We ran PBEsol on Y2Ag3 (space group #139) and found that its lowest optical phonon at the zone centre (negative if imaginary) is 82.62 cm⁻¹, its resistivity from phonons at 300 K (in the basal plane) is 23.73 μΩ cm, its resistivity from phonons at 300 K (along c) is 27.67 μΩ cm, its electron-phonon coupling constant λ is 0.402 and its electrons' mean free path at 300 K is 6.446 nm.

When BaPtZnIn (space group #160) (uniaxial strain ∥ [0001]: +1.5%) is calculated with PET-OMAD-S (machine-learned potential), the lowest optical phonon at the zone centre (negative if imaginary) is 53.74 cm⁻¹.

We ran BEEF-vdW on Zr2VMo (space group #225) (remark: not the ground state) and found that its lowest optical phonon at the zone centre (negative if imaginary) is 133.9 cm⁻¹.

We ran r²SCAN on Ga2GeTe (space group #122) and found that its lowest optical phonon at the zone centre (negative if imaginary) is 61.29 cm⁻¹.

We ran r²SCAN on PbSi6C7 (space group #160) and found that its lowest optical phonon at the zone centre (negative if imaginary) is 66.00 cm⁻¹, its mean lattice thermal conductivity at 300 K is 125.8 W/(m K), its lattice thermal conductivity across the c axis at 300 K is 174.2 W/(m K), its lattice thermal conductivity along the c axis at 300 K is 29.06 W/(m K) and its mean lattice thermal conductivity at 300 K with a single isotope of each element is 137.2 W/(m K).

We ran r²SCAN+D3(BJ) on AgHS (space group #39) (+1.5% (100) biaxial strain, out-of-plane dimension fixed) (remark: doubtful: it relaxed to a cell whose proportions differ from the given one's by over 8%) and found that its lowest optical phonon at the zone centre (negative if imaginary) is 49.93 cm⁻¹.

When wurtzite GaN (space group P63mc) (+3% biaxial strain in the (10-10) plane) is calculated with WC, the lowest optical phonon at the zone centre (negative if imaginary) is 132.6 cm⁻¹.

We ran PBEsol on ordered Mg0.75Hg0.25Se (space group #215) (under biaxial strain of +0.8% in the (111) plane) and found that its lowest optical phonon at the zone centre (negative if imaginary) is 39.56 cm⁻¹, its mean lattice thermal conductivity at 300 K is 3.119 W/(m K), its lattice thermal conductivity across the c axis at 300 K is 3.105 W/(m K), its lattice thermal conductivity along the c axis at 300 K is 3.149 W/(m K) and its mean lattice thermal conductivity at 300 K with a single isotope of each element is 3.193 W/(m K).

We ran r²SCAN on ZnNbF6 (space group #149) (at p = 20 GPa) and found that its lowest optical phonon at the zone centre (negative if imaginary) is 95.28 cm⁻¹.

When ordered TiSSe0.5Te0.5 (space group #156) is calculated with rVV10, the lowest optical phonon at the zone centre (negative if imaginary) is 31.18 cm⁻¹.

We ran PBEsol on Cu2CdSnS2Se2 (space group #42) and found that its lowest optical phonon at the zone centre (negative if imaginary) is 49.61 cm⁻¹, its mean lattice thermal conductivity at 300 K is 5.391 W/(m K) and its mean lattice thermal conductivity at 300 K with a single isotope of each element is 5.456 W/(m K).

When In2Te (space group #166) (at p = 6 GPa) is calculated with PBEsol, the lowest optical phonon at the zone centre (negative if imaginary) is 57.44 cm⁻¹.

When Ga2Al3As3Sb2 (space group Imm2) is calculated with PBEsol, the lowest optical phonon at the zone centre (negative if imaginary) is 48.85 cm⁻¹.

When iron monosulfide (space group #129) (uniaxial strain ∥ [100]: -1%) is calculated with HSE06+D3(BJ), the lowest optical phonon at the zone centre (negative if imaginary) is 269.1 cm⁻¹.

We ran r²SCAN on Ga3BNSb3 (space group #38) (in the unit cell of Ga3BNAs3) and found that its lowest optical phonon at the zone centre (negative if imaginary) is -33.08 cm⁻¹.

When Fr4AuBr3 (space group #65) is calculated with PET-MAD-S 1.6 (machine-learned potential), the lowest optical phonon at the zone centre (negative if imaginary) is 10.24 cm⁻¹.

We ran SevenNet-l3i5 (machine-learned potential) on WRuAl2 (space group #40) (remark: doubtful: it relaxed to a cell whose proportions differ from the given one's by over 8%) and found that its lowest optical phonon at the zone centre (negative if imaginary) is 61.15 cm⁻¹.

When GaB3As2PSb (space group Cm) is calculated with PET-OMat-S (machine-learned potential), the lowest optical phonon at the zone centre (negative if imaginary) is 113.4 cm⁻¹.

When zinc monoxide (space group #216) (uniaxial strain ∥ [001]: -1.2%) is calculated with LDA, the lowest optical phonon at the zone centre (negative if imaginary) is 402.4 cm⁻¹.

We ran PET-OMAD-S (machine-learned potential) on Cd4ZnS3Se2 (space group R3m) and found that its lowest optical phonon at the zone centre (negative if imaginary) is 25.72 cm⁻¹.

We ran HSE06 on Lu2FeZnO6 (space group #148) and found that its lowest optical phonon at the zone centre (negative if imaginary) is -767.6 cm⁻¹.

We ran PET-MAD-S 1.6 (machine-learned potential) on AuAg2In (space group #47) and found that its lowest optical phonon at the zone centre (negative if imaginary) is 69.34 cm⁻¹.

We ran MACE-MPA-0 (machine-learned potential) on Cu3Au-type Ni3In and found that its lowest optical phonon at the zone centre (negative if imaginary) is 119.7 cm⁻¹.

We ran PBEsol on Cu2CdGeS2Te2 (space group #42) and found that its lowest optical phonon at the zone centre (negative if imaginary) is 42.53 cm⁻¹.